- amorphous In-Ga oxide (In:Ga = 1:5), Ga atom (bonded to 4 O; 3.96 Å from the defect) at an O vacancy holding two H (charge 0; as two H on metals; the missing O was bonded to 3 Ga; nearest metals Ga at 2.0 Å, Ga at 2.1 Å, Ga at 2.5 Å, Ga at 3.4 Å and In at 3.5 Å): DFT (r2SCAN) (remark: such values missed their lab check; a learned potential made the glass) ⁷¹Ga quadrupolar coupling constant C_Q -13.8 MHz, asymmetry ηQ of the quadrupole coupling tensor 0.73
- amorphous Ga-Zn mixed oxide with a molar Ga-to-Zn ratio of 5:1, Ga atom (bonded to 4 O; 3.62 Å from the defect) at an O vacancy (charge +2; the missing O was bonded to 2 Ga and 1 Zn; nearest metals Ga at 1.8 Å, Zn at 2.4 Å, Ga at 2.5 Å, Ga at 3.2 Å and Ga at 3.5 Å): DFT (r2SCAN) (remark: such values missed their lab check; a learned potential made the glass) ⁷¹Ga quadrupolar coupling constant C_Q 23.9 MHz, asymmetry ηQ of the quadrupole coupling tensor 0.57